First-principles data

Within ωB97X-D3(BJ), the transition state of the gas-phase protolysis Sc(Me-amd)Cp2 + HCOOH → Sc(Me-amd)(HCOO)Cp + CpH (singlet path; Me-amd: N,N'-dimethylacetamidinate) is found to have a Sc-C distance (breaking bond) of 2.47 Å, a Sc-C Mayer bond order (breaking bond) of 0.66, a H-O distance (breaking bond) of 1.24 Å, a H-O Mayer bond order (breaking bond) of 0.45, a Sc-O distance (forming bond) of 2.11 Å and a MBO of the forming Sc–O bond of 0.39.